DFT results

We ran PBE+D3(BJ) on Mg2AsCl [P3m1] and found that its formation energy is -1.14 eV/atom.

We ran SCAN on PbGeO2 [Cmc21] (remark: doubtful: it includes the strain energy of another functional's geometry) and found that its formation energy is -1.18 eV/atom.

We ran PET-OMat-S (machine-learned potential) on Fe2Pt3Pd3 [P4mm] and found that its formation energy is -0.16 eV/atom.

When In5Sb4Bi [R3m] is calculated with PET-OMat-S+D3(BJ) (machine-learned potential), the formation energy is 0.00 eV/atom.

We ran RPBE on NiPbS2 [P-3m1] (remark: doubtful: it includes the strain energy of another functional's geometry) and found that its formation energy is -0.11 eV/atom.

When WMoSe2Te2 [P-6m2] is calculated with r²SCAN+D3(BJ), the formation energy is -0.43 eV/atom.

We ran DFT-PBEsol on Co5C8 [F-43m] and found that its formation energy is 1.19 eV/atom.

When CdMnTe2 [R3m] is calculated with DFT-PBEsol (remark: not the ground state), the formation energy is -0.13 eV/atom.

When Sr2TiN2Br2 [I4/mmm] is calculated with DFT-PBEsol, the formation energy is -1.66 eV/atom.

We ran TPSS on Cd2Sn2GeO8 [C2/m] and found that its formation energy is -1.46 eV/atom.

When Sn4S7Se [P3m1] is calculated with PBE+D3(BJ), the formation energy is -0.50 eV/atom.

When W3Re [Pm-3n] is calculated with MACE-MPA-0 (machine-learned potential), the formation energy is 0.02 eV/atom.